Calculated properties

Crystal, System, Theory, Remark, Result
interstitial H near the interface of SiO2 on Si(001), "0.4 Å into the amorphous SiO2 from interface 1, bonded to 1 O at charge +1, bonded to 1 Si at charge -1", HSE06, one site in one model; its rebonding leaves an atom further out short of a bond; this method missed its lab check, "isotropic Si-29 hyperfine coupling constant of the atom with the largest spin density, charge state 0 -237.3 MHz"
Ge vacancy near the SiO2/strained Si0.5Ge0.5(001) interface (in-plane lattice parameter of Si), "9.0 Å from interface 2 on the Si0.5Ge0.5 side, at a site with 2 Ge and 2 Si nearest neighbours", HSE06, one site in one model; this method missed its lab check, "isotropic Si-29 hyperfine coupling constant of the atom with the largest spin density, charge state -1 -438.4 MHz"
Si on C's site near the interface of nitrided SiO2 on the polar faces of 4H-SiC, "0.7 Å into the 4H-SiC from interface 1, the Si face, (0001), of 4H-SiC against nitrided SiO2, at a site bonded to 4 Si", HSE06, one site in one model; its rebonding leaves an atom further out short of a bond; this method missed its lab check, "isotropic Si-29 hyperfine coupling constant of the atom with the largest spin density, charge state +3 -245.3 MHz"
O vacancy with 2 N in place of 2 O beside it near the interface of HfO2 on Si(001), interface 1 (upper Si(001) against HfO2) + 0.3 Å into a-HfO2, HSE06, one site in one model; its rebonding leaves an atom further out short of a bond; this method missed its lab check, "isotropic Si-29 hyperfine coupling constant of the atom with the largest spin density, charge state -1 -298.3 MHz"